Computed values

Formula	Symmetry	Method	Remark	Energy of mixing ΔE_mix (reference states: Al₂PSb and Ga₂PSb, both in space group I4̄2d) [meV per atom]
AlGa₃P₂Sb₂	C2	MS2	doubtful: it includes the strain energy of another functional's geometry	1.833